With r2SCAN, we obtain for the (001) surface of Ta3Ge5Si (space group C2) (20.3 Å film) (remark: doubtful: it includes the strain energy of another functional's geometry) a surface energy of 1.83 J/m2.